First-principles data

LDA predicts that a perovskite CaTiO3 supercell of 8 formula units with 2 Ti replaced by In and 1 O removed (lowest-energy configuration found, zero stress, space group P1, pseudocubic axes a ≤ b ≤ c, single-domain response at 0 K and constant strain) (remark: the same calculation in r2SCAN+rVV10 missed its lab check; the cell is polar, so this may be a frozen ferroelectric's response; r2SCAN+rVV10 overestimates undoped CaTiO3's permittivity) has a lowest principal static permittivity of 61.4, a middle principal static permittivity of 65.9 and a highest principal static permittivity of 71.7.
rev-vdW-DF2//r2SCAN+rVV10 predicts that the reaction Cl(g) → Cl(surface) on Ge(111) terminated with 1 ML Cl (one per top Ge atom) and carrying an extra 4.8 Cl/nm² (1.25 nm² supercell) (remark: r2SCAN+rVV10 missed its lab check on metals; a rebuilt layer, which a real surface needn't reach) has a mean reaction energy (from zero up to this coverage) of -2.39 eV.
r²SCAN gives an ordered alloy with Sn on 1 of 8 In sites in indium phosphide (No. 216) (cell formula In7SnP8, SG F-43m, charge 0, shear plane (111), shear direction [11-2], other σ_ij = 0) (remark: not checked against measurements; another distortion may set in much earlier; earlier instabilities weren't tested) an ideal shear strength (first peak of the true stress) of 3.60 GPa, an engineering shear strain at the peak stress of 45.5 % and a change in the ideal shear strength from the pure host's of -24.2 %.
r²SCAN predicts that hydrogen interstitial defect in a-In-W-O, In/W = 14/1 (-1 charge state, H–In bond lengths 1.79 Å and 1.91 Å, shortest H···O distance 2.29 Å) (remark: a learned potential made the glass; this method's wavenumbers just missed their lab check) has a highest harmonic wavenumber of H of 1706 cm-1 and a Bader charge of H of -0.41 e.
r²SCAN gives Ag diffusion along the coincidence interface of Cu(111) with O-terminated α-quartz SiO2(0001) (matched at 4:1 surface cells, rotated by 0°, SiO2 strained by 2.8% and 2.8%) (remark: this method missed its lab check; an idealized interface) a segregation energy from its most stable site in bulk Cu (negative if bound) of -0.36 eV.
HSE06 gives a substitutional platinum impurity at the zirconium site in ordered Hf0.5Zr0.5O2 (No. 4) (ordered alloy, elemental reference states for all atomic chemical potentials) (remark: a hybrid suits this metal reservoir poorly; not checked against measurements) a formation energy with Fermi level at valence band top (charge -2) of 16.37 eV and a formation energy with Fermi level at valence band top (charge -4) of 24.71 eV.
RPBE molecular dynamics predicts that one impact of a neutral 35 eV Ar atom on pristine (100) facet of TiN (incidence angle 0° from the normal, aiming point displaced 0.1 Å from the centre of the widest gap between the outermost atoms, closest approach of the incident line 1.40 Å to one topmost N and 1.58 Å to another, substrate temperature 0 K) (remark: not checked against measurements; one trajectory, not a mean) has a kinetic energy of the reflected Ar of 6.92 eV and a share of its energy that the reflected Ar keeps of 19.8 %.
r²SCAN gives Sb on Mo's site in MoSi2 (I4/mmm) (rich limits set by the pure elements or spontaneous vacancies, ignoring other compounds) (remark: not checked against measurements; may not be converged with the cell's size) a solution energy (Mo-rich, Sb from bulk Sb) of 7.68 eV and a solution energy (Si-rich, Sb from bulk Sb) of 6.27 eV.
HSE06 on r2SCAN geometries gives an O atom (bonded to 2 Ga and 1 Zn; 3.05 Å from the defect) at an O vacancy (charge +2; the missing O was bonded to 3 Zn; nearest metals Zn at 1.8 Å, Zn at 1.9 Å, Ga at 3.0 Å, Ga at 3.1 Å and Ga at 3.2 Å) in amorphous Ga-Zn mixed oxide with a molar Ga-to-Zn ratio of 1:2 (remark: such values missed their lab check; a learned potential made the glass; includes a lasting rearrangement of the glass) a quadrupole coupling C_Q of ¹⁷O of 5.94 MHz.
PBE0-D3(BJ)//ωB97X-D3(BJ) gives the gas-phase dissociation RhCp(vtms) → RhCp + SiMe3(vinyl) (vtms: vinyltrimethylsilane) (remark: not checked against measurements) a bond dissociation energy at 0 K of 2.30 eV.
r2SCAN on HSE06 geometries predicts that Sc on Hf's site in HfSiO4 (I41/amd) (charge 0, spin 1/2, about C1 symmetry, nucleus: O with 1 Si at 1.59 Å, 1 Hf at 2.16 Å and 1 Sc at 2.31 Å, 2.52 Å from the atom with the most spin) (remark: a lower, rearranged state exists) has a quadrupole coupling eQVzz/h of ¹⁷O of 3.24 MHz and a net spin on the atom (in its Voronoi cell) of 0.070 electrons.
PBE0-D3(BJ)/SMD//B3LYP-D4 predicts that the aqueous cleavage of the Ge-Ge bond of GeH3-GeH3 (a cluster model of germanium) by water (helped by H3PO4) (explicit solvation by 3 extra waters, 1 molar etchant, direct channel, not via an adduct) (remark: this method missed its lab check; ωB97M-V's barriers for Ge and SiGe are far above those from measured etch rates) has a Gibbs energy barrier at 25 °C (largest rise from the reactants or any minimum reached first) of 171.3 kJ/mol and a log10 of the Eyring rate per bond in s⁻¹ (25 °C, 1 mol/L of etchant) of -17.2.
transition-state theory on PBEsol gives one Ta adatom at the A step of Hf(0001), the step with a square microfacet (remark: the same calculation in r2SCAN+rVV10 missed its lab check on barriers; functionals disagree on its spin; only a scale, as the barrier is under 3 kT) a rate per path of hopping on the terrace (400 °C) of 8.7e+10 s⁻¹.
harmonic transition-state theory on r2SCAN+rVV10//rev-vdW-DF2 gives the decomposition of Si3H8* to SiH3SiH2SiH2* + H* over silicon-terminated NiSi2(111) with preadsorbed nickel (15.6 atoms/nm²) (supercell area of 1.15 nm²) (remark: the same calculation in rev-vdW-DF2 missed its lab check on clean surfaces' barriers) a log10 of the reaction probability per collision from the gas (300 °C) of 0.0.
r²SCAN predicts that an O atom (bonded to 3 In and 1 Zn; 2.94 Å from the defect) at an O vacancy holding one H (charge +1; as H on metal; the missing O was bonded to 2 In and 2 Zn; nearest metals Zn at 1.8 Å, In at 2.2 Å, In at 2.2 Å, Zn at 2.9 Å and Zn at 3.5 Å) in amorphous In-Ga-Zn oxide (In:Ga:Zn = 5:1:3) (remark: such values missed their lab check; a learned potential made the glass) has a quadrupole coupling C_Q of ¹⁷O of 2.71 MHz and a field-gradient asymmetry η of 0.84.
r2SCAN molecular dynamics gives the recoil ejection of Mo from the surface of MoS2 monolayer with S partially exchanged for F (1.4 × 10¹⁴ cm⁻²) (kick along the outward normal to Mo, 5 Mo-S and 1 Mo-F bonds to the surface, 1.58 Å below the highest atom, 1.40 nm² cell at 0 K) (remark: not checked against measurements; it probably has to squeeze past another atom; from the kinematics of one elastic head-on hit from behind, so not a sputtering threshold) a minimum He ion energy to give the threshold recoil of 111 eV, a minimum Ne ion energy to give the threshold recoil of 29.8 eV, a minimum Ar ion energy to give the threshold recoil of 20.6 eV, a minimum Kr ion energy to give the threshold recoil of 17.2 eV, a minimum Xe ion energy to give the threshold recoil of 17.6 eV and a minimum electron energy to give the threshold recoil of 502 keV.
HSE06 on r2SCAN geometries gives an In atom (bonded to 6 O at 2.09 to 2.36 Å) in amorphous multicomponent oxide with In, Ga and Zn cations in a mole ratio of 1:2:1 (quenched, defect-free, sample ID 5) (remark: such values missed their lab check, which had only other elements; a learned potential made the glass) a quadrupole coupling C_Q of ¹¹⁵In of 248 MHz.
rev-vdW-DF2 with spin-orbit coupling predicts that a 5-layer MoSe2 film with layer sequence AbA CaC AbA BcB CaC (atomic planes listed from the bottom, A/B/C for anions and a/b/c for cations) (remark: not checked against measurements) has a valence band maximum relative to the vacuum above (at Γ) of -5.287 eV, a share of the valence band maximum on layer 1 from the bottom of 0.00 %, a share of the valence band maximum on layer 2 from the bottom of 5 %, a share of the valence band maximum on layer 3 from the bottom of 25 %, a share of the valence band maximum on layer 4 from the bottom of 49 % and a share of the valence band maximum on layer 5 from the bottom of 20 %.
HSE06 predicts that a pair made of a substitutional zinc impurity at the gallium site and an antimony vacancy in gallium antimonide (energetically preferred configuration in each charge state) (remark: not checked against measurements) has a change in formation energy at a hydrostatic volume change of -1.5% (charge 0) of -84 meV, a change in formation energy at a hydrostatic volume change of +1.5% (charge 0) of 64 meV, a change in formation energy at -2% biaxial strain in the (001) plane in the most favourable orientation (charge 0) of -308 meV, a change in formation energy at +2% biaxial strain in the (001) plane in the most favourable orientation (charge 0) of 4 meV, a change in formation energy at -1% strain under uniaxial stress along [110] in the most favourable orientation (charge 0) of -122 meV and a change in formation energy at +1% strain under uniaxial stress along [110] in the most favourable orientation (charge 0) of -3 meV.
PBEsol on r2SCAN geometries gives dissolved Cr in cubic hafnium carbide (No. 225) (rich limits from the elemental reference phases or the onset of spontaneous vacancy formation, neglecting secondary compound phases) (remark: the same calculation in r2SCAN missed its lab check; this route is in doubt) an equilibrium activation energy of diffusion by Hf vacancies, from its most stable site (Hf-rich) of 11.98 eV and an equilibrium activation energy of diffusion by Hf vacancies, from its most stable site (C-rich) of 10.77 eV.
r2SCAN on HSE06 geometries predicts that a substitutional selenium impurity at the oxygen site in beta-gallium oxide (charge +3, spin 1/2, on the O site with 3 Ga at a mean 1.91 Å, about C1 symmetry, nucleus: Ga with 5 O at 1.89 to 2.03 Å and 1 Se at 2.63 Å, 2.63 Å from the atom with the most spin) (remark: this charge is never the stable one; the isotropic part lacks core polarization; in a test radical the isotropic part was over 25% off the all-electron value) has an isotropic ⁶⁹Ga hyperfine coupling a of -28.7 MHz and an axial ⁶⁹Ga hyperfine coupling b (A∥ = a + 2b) of 6.48 MHz.
r2SCAN on r2SCAN+rVV10 geometries predicts that a C atom (in C5HF6O2; bonded to 3 F and C; C-F 1.32 to 1.39 Å, C-C 1.55 Å) of reacted hexafluoroacetylacetone (enol) (split into C5HF6O2 (on Hf) and H (on O)) on surface-fluorinated monoclinic HfO2(001) bearing 7.6 bridging fluorine atoms per square nanometer (θ = 0.95 nm⁻²) (remark: one of several forms of this termination; the surface is metastable, as it has a lower form; other products may be lower; less sure, as electrons probably drifted into a level that the hole pulls down) has a Bader charge of C (with the core hole, counting its charge) of 0.91 e and an adsorbate's gain of Bader electrons with the core hole (which overstates the charge transfer) of 0.13.
HSE06 predicts that a substitutional gold impurity at the aluminum site in aluminum nitride (charge +2, spin 1, about C3v symmetry, nucleus: N with 3 Al at 1.89 to 1.92 Å and 1 Au at 2.09 Å, with the most spin, mean of 3 alike) has an isotropic ¹⁴N hyperfine coupling a of 4.78 MHz, an axial ¹⁴N hyperfine coupling b (A∥ = a + 2b) of 8.90 MHz, a quadrupole coupling eQVzz/h of ¹⁴N of 5.26 MHz, a field-gradient asymmetry η of 0.08, a net spin on the atom (in its Voronoi cell) of 0.424 electrons and a net s spin on the atom (in its PAW sphere) of 0.009 electrons.
HSE06 on r2SCAN geometries predicts that an In atom (bonded to 5 O at 2.08 to 2.29 Å) in amorphous In-Zn mixed oxide with a molar In-to-Zn ratio of 1:2 (quenched, defect-free, sample ID 7) (remark: such values missed their lab check, which had only other elements; a learned potential made the glass) has a quadrupole coupling C_Q of ¹¹⁵In of 363 MHz.